Relaxed structures from a DFT study of Fe at the coincidence interface of Ru(0001) with β-Si3N4(0001)

They can include metastable forms and reference structures, such as a clean host or a free molecule. Learned potentials proposed many of the starting structures, and made any amorphous part.

A periodic cell (FeN96Ru149Si72, net moment 1.7 μB), relaxed in r2SCAN with the first 67 atoms held:
318
Lattice="13.5215 0 0 -6.7608 11.71 0 0 0 24.551" pbc="T T T"
Ru 2.24 0.791 0.638
Ru 4.955 5.45 0.638
Ru -3.128 5.488 0.618
Ru -0.438 5.472 0.638
Ru 6.314 7.772 0.618
Ru -3.189 10.163 0.618
Ru 4.944 0.763 0.735
Ru -0.457 0.888 0.662
Ru -1.814 3.144 0.735
Ru 6.22 3.066 0.662
Ru 9.002 3.11 0.68
Ru 7.588 5.405 0.707
Ru -1.715 7.775 0.707
Ru 0.995 7.759 0.662
Ru 3.627 7.806 0.735
Ru -0.434 10.147 0.68
Ru -5.877 10.243 0.707
Ru 4.95 10.166 0.68
Ru 7.614 0.785 0.839
Ru 10.392 0.82 0.839
Ru 3.578 3.05 0.823
Ru 0.849 3.183 0.823
Ru 2.329 5.48 0.823
Ru -4.508 7.808 0.788
Ru 2.273 10.108 0.839
N 11.282 1.07 21.818
N 2.063 1.39 21.819
N 6.953 1.432 21.818
N 4.525 4.998 21.819
N 0.169 5.326 21.819
N 8.827 5.316 21.804
N -2.257 8.893 21.804
N 2.044 9.211 21.818
N 6.948 9.215 21.804
Si 9.543 3.704 21.879
Si -1.563 5.524 21.944
Si 5.563 6.399 21.944
Si 5.194 9.401 21.879
Si -1.219 10.318 21.879
Si -4.003 11.5 21.944
N 4.497 0.027 22.009
Si 5.221 1.648 21.953
Si -1.186 2.462 21.953
N -2.228 3.9 22.009
Si 2.723 7.603 21.953
N 4.488 7.787 22.009
N 9.013 0.001 23.216
Si 10.805 0.17 23.215
Si 7.971 1.469 23.215
N 8.974 2.833 23.203
N 2.252 3.904 23.213
Si 8.375 6.158 23.232
N -4.508 7.808 23.184
Si -2.761 8.08 23.232
Si 7.904 9.185 23.232
Si 1.502 10.075 23.215
N -0.181 10.261 23.203
N 4.724 10.329 23.203
Si 1.597 2.174 23.281
Si 4.079 4.202 23.281
Si 1.082 5.337 23.281
N -0.166 2.264 23.372
N 4.882 2.631 23.372
N -2.109 6.414 23.38
N 6.606 6.427 23.38
N 2.041 6.818 23.372
N -4.501 10.583 23.38
Ru 10.342 3.921 2.743
Ru 4.984 8.604 2.737
Ru -1.804 10.901 2.737
Ru 0.915 1.542 2.78
Ru 3.596 1.509 2.808
Ru 6.29 1.57 2.788
Ru 11.735 1.579 2.789
Ru -0.493 3.94 2.808
Ru 2.254 3.906 2.821
Ru 4.969 3.926 2.787
Ru 7.65 3.894 2.766
Ru -1.826 6.237 2.844
Ru 0.878 6.246 2.78
Ru 9.009 6.202 2.761
Ru 3.656 6.265 2.809
Ru 6.314 6.27 2.845
Ru -3.116 8.609 2.758
Ru -0.432 8.588 2.764
Ru 2.259 8.568 2.787
Ru 7.626 8.613 2.761
Ru -4.487 10.917 2.845
Ru 6.301 10.947 2.764
Ru 8.994 1.583 2.863
Ru 0.895 10.903 2.864
Ru 3.633 10.941 2.863
Ru 2.25 0.778 4.911
Ru 4.961 0.774 4.937
Ru 7.645 0.78 4.935
Ru 10.368 0.796 4.934
Ru 13.067 0.783 4.927
Ru 0.886 3.118 4.926
Ru 3.617 3.116 4.93
Ru 6.308 3.12 4.927
Ru 9.014 3.143 4.923
Ru 11.706 3.123 4.937
Ru -0.455 5.471 4.91
Ru 2.251 5.48 4.928
Ru 4.959 5.466 4.911
Ru 7.662 5.46 4.922
Ru 10.355 5.455 4.921
Ru -4.509 7.81 4.907
Ru -1.802 7.817 4.906
Ru 0.901 7.807 4.928
Ru 3.607 7.817 4.936
Ru 6.301 7.822 4.921
Ru -3.144 10.146 4.923
Ru -0.472 10.142 4.926
Ru 2.26 10.138 4.934
Ru 4.972 10.136 4.925
Ru 7.65 10.149 4.908
Ru 2.253 3.908 7.047
Ru 9.008 6.254 7.04
Ru 7.671 8.575 7.049
Ru 0.9 1.569 7.093
Ru 3.611 1.584 7.096
Ru 6.315 1.587 7.094
Ru 9.019 1.565 7.092
Ru 11.738 1.551 7.091
Ru -0.435 3.891 7.094
Ru 4.956 3.905 7.095
Ru 7.675 3.917 7.063
Ru 10.373 3.889 7.075
Ru 0.906 6.246 7.093
Ru 3.587 6.242 7.096
Ru 6.327 6.237 7.077
Ru -1.802 6.257 7.081
Ru -3.172 8.585 7.05
Ru -0.455 8.599 7.068
Ru 2.234 8.582 7.09
Ru 4.938 8.592 7.074
Ru -4.513 10.929 7.083
Ru -1.796 10.948 7.075
Ru 0.898 10.938 7.088
Ru 3.605 10.928 7.092
Ru 6.303 10.927 7.067
Ru -0.428 0.747 9.249
Ru 2.25 0.805 9.162
Ru 7.665 0.797 9.217
Ru 10.374 0.779 9.217
Ru 4.968 0.864 9.215
Ru -1.743 3.083 9.211
Ru 9.019 3.122 9.214
Ru 6.331 3.178 9.246
Ru -0.437 5.455 9.162
Ru 4.946 5.454 9.168
Fe 7.742 5.457 9.159
Ru 10.343 5.464 9.15
Ru 0.857 7.808 9.249
Ru 3.536 7.779 9.213
Ru 6.319 7.812 9.152
Ru 8.998 7.794 9.235
Ru -1.829 7.865 9.153
Ru -3.158 10.13 9.151
Ru 2.236 10.146 9.218
Ru 4.95 10.148 9.211
Ru 7.622 10.097 9.154
Ru -0.445 10.159 9.211
Ru 0.902 3.091 9.265
Ru 3.634 3.142 9.264
Ru 2.226 5.482 9.262
Ru 6.409 6.242 11.103
Ru -1.841 6.279 11.11
Ru -4.518 10.882 11.111
Ru 10.503 3.913 11.22
Ru 4.9 8.468 11.217
Ru -1.873 11.041 11.216
Ru 11.727 1.421 11.288
Ru 9.044 1.507 11.267
Ru 6.434 1.652 11.286
Ru 2.254 3.904 11.26
Ru 4.97 3.992 11.35
Ru 7.708 4.013 11.317
Ru 9.055 6.191 11.311
Ru -3.122 8.64 11.312
Ru -0.553 8.571 11.328
Ru 7.595 8.598 11.307
Ru 2.126 8.656 11.29
Ru 3.549 10.937 11.262
Ru 6.384 10.858 11.328
Ru 0.93 10.982 11.268
Ru 0.972 1.508 11.358
Ru 3.568 1.659 11.383
Ru -0.344 3.901 11.384
Ru 0.824 6.218 11.353
Ru 3.54 6.169 11.373
N 2.103 1.389 13.222
N 4.519 5.03 13.215
N 0.152 5.294 13.22
N 8.672 5.288 13.231
N -2.149 8.768 13.224
N 7.009 9.368 13.226
N 11.313 1.211 13.322
N 6.82 1.377 13.319
Si 5.111 1.548 13.327
Si -1.212 2.61 13.329
Si 9.372 3.722 13.309
Si -1.584 5.585 13.283
Si 5.639 6.385 13.268
Si 2.871 7.552 13.328
N 4.641 7.879 13.349
N 2.164 9.117 13.323
Si 5.301 9.533 13.308
Si -1.148 10.163 13.308
Si -4.045 11.449 13.283
N 11.139 3.974 13.359
N -2.25 11.562 13.356
N 2.258 3.905 14.514
N 9.017 0 14.551
Si 10.768 0.255 14.626
Si 7.919 1.388 14.626
Si 1.572 2.296 14.617
Si 3.996 4.117 14.613
Si 1.205 5.302 14.616
Si 8.283 6.206 14.64
N -4.504 7.808 14.579
Si -2.751 7.972 14.638
Si 7.998 9.245 14.64
Si 1.602 10.066 14.627
N -0.174 2.52 14.724
N 4.673 2.493 14.721
N 8.934 2.829 14.708
N -2.042 6.391 14.744
N 6.559 6.384 14.737
N 2.272 6.701 14.722
N -0.154 10.225 14.707
N 4.747 10.364 14.705
N -4.51 10.649 14.745
N 4.52 0.003 16.109
N 11.271 1.056 16.113
N 2.025 1.433 16.096
N 6.974 1.423 16.113
Si 5.224 1.624 16.141
Si -1.204 2.474 16.142
Si 9.499 3.711 16.117
N 11.265 3.894 16.11
N 4.514 4.94 16.093
N 0.23 5.341 16.095
N 8.783 5.329 16.092
Si -1.532 5.508 16.143
Si 5.54 6.383 16.137
Si 2.746 7.615 16.142
N 4.502 7.816 16.108
N -2.243 8.846 16.09
N 2.043 9.23 16.114
N 6.986 9.248 16.09
Si 5.227 9.436 16.116
Si -1.2 10.274 16.116
Si -4.001 11.533 16.144
N 9.015 0.001 17.529
Si 10.773 0.195 17.538
Si 7.969 1.426 17.538
Si 1.54 2.289 17.537
N 2.255 3.905 17.519
Si 4.012 4.094 17.535
Si 1.213 5.332 17.537
Si 8.297 6.192 17.528
N -4.506 7.808 17.518
Si -2.748 7.994 17.527
Si 7.975 9.237 17.528
Si 1.544 10.092 17.538
N -0.219 2.46 17.581
N 4.742 2.485 17.579
N 8.997 2.867 17.554
N -2.014 6.381 17.576
N 6.534 6.363 17.574
N 2.241 6.768 17.58
N -0.219 10.262 17.554
N 4.746 10.293 17.552
N -4.518 10.68 17.577
N 4.505 0.004 19.028
N 11.287 1.036 18.98
N 2.018 1.424 18.982
N 6.982 1.452 18.98
Si 5.221 1.621 19.025
Si -1.207 2.477 19.026
Si 9.513 3.716 18.989
N -2.251 3.905 19.028
N 4.521 4.94 18.98
N 0.223 5.349 18.981
N 8.776 5.326 18.967
Si -1.537 5.52 19.022
Si 5.549 6.379 19.02
Si 2.748 7.616 19.026
N 4.507 7.805 19.027
N -2.239 8.842 18.967
N 2.014 9.225 18.981
N 6.984 9.255 18.966
Si 5.221 9.422 18.988
Si -1.212 10.286 18.988
Si -4.011 11.524 19.022
N 9.014 0.001 20.439
Si 10.777 0.181 20.407
Si 7.976 1.438 20.408
Si 1.539 2.287 20.418
N 9.018 2.867 20.419
N 2.253 3.905 20.441
Si 4.012 4.095 20.417
Si 1.209 5.332 20.418
Si 8.296 6.195 20.397
N -4.508 7.808 20.417
Si -2.753 7.993 20.396
Si 7.975 9.235 20.397
Si 1.528 10.094 20.408
N -0.231 10.281 20.419
N 4.733 10.274 20.419
N -0.217 2.463 20.47
N 4.736 2.487 20.47
N -2.029 6.382 20.466
N 6.54 6.374 20.465
N 2.24 6.764 20.47
N -4.512 10.667 20.466

A slab (FeN96Ru149Si72, net moment 2.6 μB), relaxed in r2SCAN with the first 67 atoms held:
318
Lattice="13.5215 0 0 -6.7608 11.71 0 0 0 35.77" pbc="T T F"
N 11.282 1.07 15.294
N 2.063 1.39 15.295
N 6.953 1.432 15.294
N 4.525 4.998 15.295
N 0.169 5.326 15.295
N 8.827 5.316 15.28
N -2.257 8.893 15.28
N 2.044 9.211 15.294
N 6.948 9.215 15.28
Si 5.221 1.648 15.429
Si -1.186 2.462 15.429
Si 9.543 3.704 15.356
Si -1.563 5.524 15.421
Si 5.563 6.399 15.421
Si 2.723 7.604 15.429
Si 5.194 9.401 15.356
Si -1.219 10.318 15.356
Si -4.003 11.5 15.421
N 4.496 0.027 15.486
N -2.228 3.9 15.486
N 4.488 7.787 15.486
N 9.013 0.001 16.692
Si 10.805 0.17 16.692
Si 7.971 1.469 16.692
N 8.974 2.833 16.679
N 2.252 3.904 16.69
Si 8.375 6.158 16.708
N -4.508 7.808 16.66
Si -2.761 8.08 16.708
Si 7.904 9.185 16.708
Si 1.502 10.075 16.692
N -0.181 10.261 16.679
N 4.724 10.329 16.679
Si 1.597 2.174 16.758
N -0.166 2.264 16.848
N 4.882 2.631 16.848
Si 4.079 4.202 16.758
Si 1.082 5.337 16.758
N 2.041 6.818 16.848
N -2.109 6.414 16.856
N 6.606 6.427 16.856
N -4.501 10.583 16.856
Ru -3.128 5.488 18.645
Ru 6.313 7.772 18.645
Ru -3.189 10.163 18.645
Ru 2.24 0.791 18.666
Ru -0.457 0.888 18.69
Ru 6.22 3.066 18.69
Ru 9.002 3.11 18.708
Ru 4.955 5.45 18.666
Ru 7.588 5.405 18.734
Ru -0.438 5.472 18.666
Ru -1.716 7.775 18.734
Ru 0.995 7.76 18.69
Ru -0.434 10.147 18.708
Ru -5.877 10.243 18.734
Ru 4.95 10.166 18.708
Ru 4.944 0.763 18.763
Ru 3.578 3.05 18.85
Ru -1.814 3.144 18.763
Ru 0.849 3.183 18.85
Ru 2.329 5.48 18.85
Ru -4.508 7.808 18.815
Ru 3.627 7.806 18.763
Ru 7.614 0.785 18.866
Ru 10.392 0.82 18.866
Ru 2.272 10.108 18.866
N 4.504 0.002 6.497
N -2.253 3.906 6.497
N 4.506 7.806 6.497
N 11.256 1.064 6.698
N 2.05 1.436 6.705
N 6.972 1.412 6.698
N 4.491 4.964 6.705
N 0.216 5.314 6.705
N 8.81 5.338 6.692
N -2.268 8.867 6.692
N 2.051 9.238 6.698
N 6.976 9.219 6.692
Si 2.809 0.046 6.943
Si 5.39 1.45 6.943
Si 12.079 2.416 6.943
Si 9.57 3.949 6.931
Si -1.367 5.352 6.943
Si 5.316 6.316 6.943
Si 2.81 7.849 6.943
Si 5.393 9.256 6.931
Si -1.444 10.22 6.931
Si 10.762 0.188 8.047
Si 7.978 1.423 8.048
Si 8.298 6.202 8.044
Si -2.76 7.992 8.044
Si 7.98 9.23 8.044
Si 1.539 10.104 8.048
N 9.013 0.002 8.076
Si 1.538 2.299 8.056
N 9.059 2.851 8.138
N 2.252 3.905 8.085
Si 4 4.089 8.056
Si 1.219 5.327 8.056
N -2.063 6.343 8.149
N 6.522 6.423 8.149
N -4.508 7.808 8.07
N 4.697 10.247 8.138
N -0.239 10.327 8.138
N -4.462 10.658 8.149
N 4.696 2.44 8.153
N -0.238 2.521 8.152
N 2.3 6.754 8.152
N 4.505 0.001 9.551
N 11.294 1.004 9.567
N 1.979 1.429 9.574
N 7.005 1.476 9.567
Si 5.247 1.623 9.621
Si -1.221 2.452 9.621
Si 9.491 3.737 9.604
N -2.255 3.905 9.551
N 4.533 4.905 9.574
N 8.739 5.333 9.561
N 0.245 5.38 9.574
Si -1.512 5.527 9.619
Si 5.539 6.354 9.619
Si 2.731 7.639 9.621
N 4.507 7.808 9.551
N -2.228 8.809 9.561
N 1.98 9.235 9.567
N 7.006 9.283 9.561
Si 5.249 9.43 9.604
Si -1.222 10.257 9.604
Si -4.031 11.544 9.619
N 9.013 0.001 11.017
Si 10.769 0.186 11.003
Si 7.976 1.43 11.004
Si 1.534 2.293 11.012
N -0.229 2.47 11.048
N 4.736 2.473 11.048
N 9.012 2.868 11.025
N 2.252 3.905 11.023
Si 4.007 4.088 11.012
Si 1.216 5.333 11.012
Si 8.294 6.198 10.997
N -2.024 6.376 11.045
N 6.531 6.372 11.045
N 2.251 6.771 11.048
N -4.508 7.808 11.003
Si -2.754 7.99 10.997
Si 7.979 9.236 10.997
Si 1.534 10.099 11.004
N -0.229 10.277 11.025
N 4.736 10.279 11.025
N -4.511 10.676 11.045
N 11.289 1.031 12.449
N 6.984 1.457 12.449
N 8.771 5.327 12.439
N -2.239 8.839 12.439
N 2.006 9.226 12.449
N 6.986 9.258 12.439
N 4.503 0.003 12.496
N 2.009 1.422 12.457
Si 5.223 1.619 12.499
Si -1.212 2.475 12.499
Si 9.512 3.72 12.466
N -2.252 3.907 12.496
N 4.524 4.935 12.457
N 0.224 5.357 12.457
Si -1.535 5.52 12.495
Si 5.545 6.377 12.495
Si 2.747 7.62 12.499
N 4.506 7.804 12.496
Si 5.224 9.419 12.466
Si -1.218 10.284 12.466
Si -4.014 11.527 12.495
N 9.013 0.001 13.915
Si 10.776 0.182 13.881
Si 7.975 1.438 13.881
Si 1.538 2.287 13.894
N -0.219 2.464 13.942
N 4.736 2.485 13.942
N 9.019 2.868 13.893
N 2.252 3.905 13.922
Si 4.011 4.094 13.894
Si 1.209 5.333 13.894
Si 8.296 6.196 13.872
N -2.03 6.381 13.939
N 6.539 6.376 13.939
N 2.241 6.765 13.942
N -4.508 7.808 13.894
Si -2.753 7.993 13.872
Si 7.975 9.235 13.872
Si 1.528 10.094 13.881
N -0.233 10.283 13.893
N 4.732 10.273 13.893
N -4.511 10.667 13.939
Ru 0.914 1.537 20.809
Ru 3.591 1.502 20.829
Ru 6.287 1.564 20.817
Ru 11.735 1.575 20.815
Ru -0.495 3.941 20.829
Ru 4.967 3.924 20.808
Ru 7.649 3.886 20.795
Ru 10.34 3.919 20.769
Ru 0.874 6.242 20.806
Ru 9.009 6.202 20.79
Ru 3.66 6.261 20.83
Ru -3.118 8.602 20.791
Ru -0.434 8.583 20.794
Ru 2.26 8.561 20.816
Ru 4.985 8.598 20.768
Ru 7.626 8.609 20.791
Ru -1.806 10.895 20.767
Ru 6.304 10.945 20.793
Ru 8.991 1.579 20.888
Ru 2.252 3.9 20.854
Ru -1.828 6.234 20.871
Ru 6.312 6.271 20.871
Ru -4.49 10.911 20.87
Ru 0.893 10.898 20.888
Ru 3.633 10.936 20.896
Ru 2.248 0.773 22.945
Ru 0.883 3.116 22.95
Ru -0.456 5.47 22.943
Ru 2.256 5.481 22.948
Ru 4.964 5.464 22.944
Ru 7.665 5.46 22.938
Ru 10.349 5.458 22.947
Ru -1.801 7.81 22.941
Ru 6.312 7.822 22.948
Ru -3.144 10.139 22.945
Ru 7.657 10.148 22.94
Ru 4.962 0.764 22.966
Ru 7.645 0.776 22.964
Ru 10.369 0.795 22.958
Ru 13.066 0.782 22.96
Ru 3.618 3.11 22.95
Ru 6.306 3.117 22.954
Ru 9.012 3.145 22.954
Ru 11.702 3.128 22.965
Ru 0.906 7.806 22.953
Ru 3.617 7.817 22.971
Ru 9.012 7.806 22.959
Ru -0.472 10.137 22.954
Ru 2.266 10.138 22.958
Ru 4.976 10.139 22.953
Ru 0.902 1.559 25.115
Ru 3.602 1.558 25.11
Ru 6.309 1.56 25.119
Ru 9.01 1.559 25.106
Ru 11.724 1.559 25.108
Ru -0.45 3.902 25.109
Ru 2.253 3.899 25.088
Ru 4.954 3.9 25.111
Ru 7.659 3.902 25.106
Ru 10.362 3.903 25.113
Ru -1.805 6.241 25.115
Ru 0.899 6.238 25.111
Ru 3.607 6.239 25.114
Ru 6.31 6.244 25.114
Ru 9.009 6.24 25.103
Ru -3.154 8.584 25.102
Ru -0.452 8.582 25.108
Ru 2.251 8.576 25.108
Ru 4.96 8.585 25.106
Ru 7.661 8.586 25.105
Ru -4.507 10.921 25.117
Ru -1.806 10.921 25.113
Ru 0.9 10.924 25.109
Ru 3.605 10.926 25.123
Ru 6.312 10.928 25.103
Ru 2.253 0.775 27.239
Ru 7.664 0.773 27.244
Ru 10.366 0.762 27.229
Ru 0.9 3.118 27.242
Ru 3.605 3.116 27.247
Ru 6.308 3.119 27.249
Ru 9.011 3.12 27.242
Ru -0.45 5.457 27.237
Ru 2.253 5.459 27.241
Ru 4.957 5.458 27.237
Ru 7.66 5.459 27.24
Ru 10.363 5.465 27.238
Ru -1.809 7.8 27.237
Ru 6.312 7.801 27.244
Ru 9.015 7.799 27.25
Ru -3.156 10.143 27.243
Ru -0.453 10.139 27.243
Ru 2.266 10.148 27.231
Ru 7.663 10.139 27.242
Ru 4.945 10.15 27.231
Ru 4.956 0.773 27.251
Ru 13.07 0.775 27.251
Ru 11.718 3.12 27.252
Ru 0.899 7.798 27.25
Ru 3.607 7.803 27.253
Ru 0.9 1.559 29.295
Ru 3.605 1.556 29.289
Ru 6.31 1.556 29.294
Ru 9.009 1.576 29.284
Ru 11.723 1.573 29.285
Ru -0.463 3.879 29.29
Ru 2.256 3.895 29.281
Ru 4.952 3.894 29.288
Ru 7.674 3.878 29.288
Ru 10.364 3.905 29.284
Ru -1.802 6.237 29.293
Ru 3.605 6.239 29.294
Ru 9.011 6.237 29.289
Ru 0.914 6.255 29.29
Ru 6.297 6.257 29.294
Ru -3.156 8.584 29.29
Ru -0.458 8.577 29.284
Ru 2.239 8.564 29.285
Ru 4.972 8.567 29.286
Ru 7.665 8.576 29.287
Ru -4.533 10.924 29.296
Ru -1.78 10.921 29.29
Ru 0.877 10.918 29.285
Fe 3.604 10.923 29.312
Ru 6.332 10.917 29.285

A slab (FeN96Ru149Si72, net moment 2.8 μB), relaxed in r2SCAN with the first 67 atoms held:
318
Lattice="13.5215 0 0 -6.7608 11.71 0 0 0 35.77" pbc="T T F"
N 11.282 1.07 15.294
N 2.063 1.39 15.295
N 6.953 1.432 15.294
N 4.525 4.998 15.295
N 0.169 5.326 15.295
N 8.827 5.316 15.28
N -2.257 8.893 15.28
N 2.044 9.211 15.294
N 6.948 9.215 15.28
Si 5.221 1.648 15.429
Si -1.186 2.462 15.429
Si 9.543 3.704 15.356
Si -1.563 5.524 15.421
Si 5.563 6.399 15.421
Si 2.723 7.604 15.429
Si 5.194 9.401 15.356
Si -1.219 10.318 15.356
Si -4.003 11.5 15.421
N 4.496 0.027 15.486
N -2.228 3.9 15.486
N 4.488 7.787 15.486
N 9.013 0.001 16.692
Si 10.805 0.17 16.692
Si 7.971 1.469 16.692
N 8.974 2.833 16.679
N 2.252 3.904 16.69
Si 8.375 6.158 16.708
N -4.508 7.808 16.66
Si -2.761 8.08 16.708
Si 7.904 9.185 16.708
Si 1.502 10.075 16.692
N -0.181 10.261 16.679
N 4.724 10.329 16.679
Si 1.597 2.174 16.758
N -0.166 2.264 16.848
N 4.882 2.631 16.848
Si 4.079 4.202 16.758
Si 1.082 5.337 16.758
N 2.041 6.818 16.848
N -2.109 6.414 16.856
N 6.606 6.427 16.856
N -4.501 10.583 16.856
Ru -3.128 5.488 18.645
Ru 6.313 7.772 18.645
Ru -3.189 10.163 18.645
Ru 2.24 0.791 18.666
Ru -0.457 0.888 18.69
Ru 6.22 3.066 18.69
Ru 9.002 3.11 18.708
Ru 4.955 5.45 18.666
Ru 7.588 5.405 18.734
Ru -0.438 5.472 18.666
Ru -1.716 7.775 18.734
Ru 0.995 7.76 18.69
Ru -0.434 10.147 18.708
Ru -5.877 10.243 18.734
Ru 4.95 10.166 18.708
Ru 4.944 0.763 18.763
Ru 3.578 3.05 18.85
Ru -1.814 3.144 18.763
Ru 0.849 3.183 18.85
Ru 2.329 5.48 18.85
Ru -4.508 7.808 18.815
Ru 3.627 7.806 18.763
Ru 7.614 0.785 18.866
Ru 10.392 0.82 18.866
Ru 2.272 10.108 18.866
N 4.504 0.002 6.498
N -2.253 3.906 6.498
N 4.506 7.806 6.498
N 11.256 1.063 6.699
N 2.05 1.436 6.705
N 6.972 1.412 6.699
N 4.492 4.963 6.705
N 0.216 5.314 6.705
N 8.81 5.338 6.693
N -2.268 8.867 6.693
N 2.051 9.238 6.699
N 6.976 9.219 6.693
Si 2.809 0.046 6.944
Si 5.39 1.449 6.944
Si 12.079 2.415 6.944
Si 9.57 3.948 6.932
Si -1.367 5.352 6.944
Si 5.316 6.315 6.943
Si 2.81 7.849 6.944
Si 5.393 9.255 6.932
Si -1.444 10.219 6.932
Si 10.762 0.187 8.048
Si 7.978 1.423 8.048
Si 8.298 6.202 8.044
Si -2.76 7.992 8.044
Si 7.98 9.23 8.044
Si 1.539 10.103 8.048
N 9.013 0.001 8.076
Si 1.538 2.298 8.057
N 9.06 2.851 8.139
N 2.252 3.905 8.087
Si 4.001 4.089 8.057
Si 1.219 5.327 8.057
N -2.064 6.342 8.15
N 6.522 6.423 8.15
N -4.508 7.808 8.071
N 4.697 10.246 8.139
N -0.239 10.326 8.139
N -4.462 10.658 8.15
N 4.696 2.439 8.153
N -0.238 2.521 8.153
N 2.3 6.753 8.153
N 4.505 0.001 9.552
N 11.295 1.003 9.568
N 1.978 1.428 9.575
N 7.005 1.476 9.568
Si 5.247 1.623 9.622
Si -1.221 2.451 9.622
Si 9.491 3.737 9.605
N -2.255 3.905 9.552
N 4.534 4.905 9.575
N 8.738 5.332 9.562
N 0.245 5.381 9.575
Si -1.512 5.526 9.62
Si 5.539 6.354 9.62
Si 2.731 7.639 9.622
N 4.507 7.807 9.552
N -2.227 8.808 9.562
N 1.979 9.234 9.568
N 7.007 9.284 9.562
Si 5.249 9.43 9.605
Si -1.222 10.257 9.605
Si -4.031 11.543 9.62
N 9.013 0.001 11.018
Si 10.769 0.185 11.004
Si 7.976 1.429 11.004
Si 1.534 2.293 11.013
N -0.229 2.47 11.049
N 4.735 2.473 11.049
N 9.012 2.868 11.026
N 2.252 3.905 11.024
Si 4.007 4.088 11.013
Si 1.216 5.333 11.013
Si 8.294 6.198 10.998
N -2.024 6.376 11.046
N 6.531 6.373 11.046
N 2.251 6.771 11.049
N -4.508 7.808 11.004
Si -2.754 7.99 10.998
Si 7.979 9.236 10.998
Si 1.534 10.098 11.004
N -0.229 10.277 11.026
N 4.735 10.279 11.026
N -4.51 10.675 11.046
N 11.289 1.031 12.449
N 6.984 1.457 12.449
N 8.771 5.327 12.44
N -2.239 8.838 12.44
N 2.006 9.225 12.449
N 6.986 9.258 12.44
N 4.503 0.003 12.497
N 2.009 1.422 12.458
Si 5.223 1.619 12.5
Si -1.212 2.475 12.5
Si 9.512 3.72 12.466
N -2.252 3.906 12.497
N 4.525 4.935 12.458
N 0.224 5.357 12.458
Si -1.535 5.52 12.496
Si 5.545 6.377 12.496
Si 2.747 7.62 12.5
N 4.506 7.804 12.497
Si 5.224 9.419 12.466
Si -1.218 10.284 12.466
Si -4.014 11.527 12.496
N 9.013 0.001 13.916
Si 10.776 0.182 13.882
Si 7.975 1.437 13.882
Si 1.538 2.287 13.895
N -0.219 2.464 13.943
N 4.736 2.485 13.943
N 9.019 2.868 13.893
N 2.252 3.905 13.923
Si 4.011 4.094 13.895
Si 1.209 5.333 13.895
Si 8.296 6.196 13.872
N -2.031 6.381 13.939
N 6.539 6.376 13.939
N 2.241 6.765 13.943
N -4.508 7.808 13.895
Si -2.753 7.993 13.872
Si 7.975 9.235 13.872
Si 1.528 10.094 13.882
N -0.233 10.283 13.893
N 4.732 10.273 13.893
N -4.511 10.667 13.939
Ru 0.914 1.537 20.809
Ru 3.591 1.501 20.829
Ru 6.286 1.566 20.814
Ru 11.734 1.574 20.818
Ru -0.494 3.941 20.835
Ru 4.968 3.925 20.808
Ru 7.648 3.888 20.795
Ru 10.34 3.92 20.767
Ru 0.873 6.242 20.807
Ru 9.008 6.202 20.79
Ru 3.661 6.261 20.828
Ru -3.118 8.603 20.791
Ru -0.434 8.584 20.795
Ru 2.259 8.562 20.817
Ru 4.984 8.6 20.768
Ru 7.627 8.61 20.79
Ru -1.807 10.896 20.767
Ru 6.304 10.945 20.794
Ru 8.99 1.58 20.887
Ru 2.251 3.902 20.853
Ru -1.828 6.235 20.871
Ru 6.312 6.27 20.872
Ru -4.492 10.912 20.876
Ru 0.894 10.898 20.888
Ru 3.634 10.937 20.894
Ru 2.247 0.775 22.944
Ru 0.884 3.117 22.947
Ru 3.618 3.111 22.948
Ru -0.457 5.472 22.946
Ru 2.256 5.483 22.947
Ru 4.963 5.465 22.944
Ru 7.665 5.461 22.939
Ru 10.348 5.46 22.946
Ru -1.802 7.811 22.94
Ru 6.311 7.824 22.947
Ru -3.143 10.14 22.948
Ru 7.655 10.149 22.939
Ru 4.963 0.765 22.964
Ru 7.644 0.777 22.957
Ru 10.368 0.797 22.957
Ru 13.067 0.782 22.97
Ru 6.306 3.117 22.953
Ru 9.011 3.145 22.953
Ru 11.699 3.129 22.962
Ru 0.906 7.809 22.953
Ru 3.616 7.818 22.965
Ru 9.013 7.806 22.959
Ru -0.471 10.138 22.955
Ru 2.264 10.14 22.959
Ru 4.978 10.139 22.953
Ru 0.895 1.556 25.099
Ru 3.601 1.559 25.108
Ru 6.306 1.561 25.118
Ru 9.012 1.561 25.113
Ru 11.729 1.555 25.103
Ru -0.451 3.901 25.107
Ru 2.253 3.9 25.087
Ru 4.953 3.902 25.111
Ru 7.659 3.903 25.107
Ru 10.36 3.904 25.111
Ru -1.809 6.243 25.114
Ru 0.9 6.239 25.11
Ru 3.605 6.24 25.112
Ru 6.31 6.246 25.114
Ru 9.011 6.242 25.106
Ru -3.155 8.583 25.1
Ru -0.453 8.582 25.108
Ru 2.251 8.579 25.113
Ru 4.962 8.587 25.112
Ru 7.66 8.586 25.102
Ru -4.509 10.924 25.114
Ru -1.805 10.922 25.112
Ru 0.901 10.925 25.114
Ru 3.607 10.929 25.113
Ru 6.313 10.935 25.099
Fe -0.45 0.779 27.249
Ru 2.249 0.775 27.234
Ru 7.67 0.777 27.242
Ru 10.368 0.774 27.238
Ru -1.8 3.119 27.247
Ru 0.894 3.117 27.238
Ru 3.604 3.117 27.242
Ru 6.307 3.121 27.25
Ru 9.011 3.12 27.242
Ru -0.453 5.461 27.234
Ru 2.248 5.453 27.242
Ru 4.957 5.46 27.237
Ru 7.661 5.461 27.241
Ru 10.367 5.455 27.244
Ru -1.81 7.802 27.238
Ru 0.901 7.799 27.247
Ru 6.311 7.804 27.243
Ru -5.858 10.146 27.237
Ru -3.156 10.141 27.241
Ru -0.452 10.145 27.239
Ru 2.251 10.144 27.24
Ru 4.956 10.151 27.238
Ru 4.946 0.776 27.252
Ru 3.61 7.81 27.252
Ru 9.008 7.811 27.255
Ru 0.894 1.556 29.275
Ru 3.596 1.555 29.288
Ru 6.309 1.554 29.284
Ru 9.021 1.556 29.289
Ru 11.723 1.553 29.275
Ru -0.454 3.908 29.275
Ru 2.247 3.89 29.28
Ru 4.96 3.901 29.289
Ru 7.655 3.904 29.288
Ru 10.369 3.893 29.287
Ru -1.802 6.243 29.293
Ru 0.902 6.242 29.287
Ru 3.6 6.244 29.283
Ru 6.307 6.231 29.294
Ru 9.016 6.244 29.285
Ru -3.153 8.582 29.29
Ru -0.454 8.584 29.283
Ru 2.247 8.579 29.288
Ru 4.963 8.593 29.288
Ru 7.657 8.592 29.289
Ru -4.503 10.924 29.281
Ru -1.803 10.92 29.288
Ru 0.899 10.923 29.288
Ru 3.597 10.923 29.276
Ru 6.31 10.925 29.274
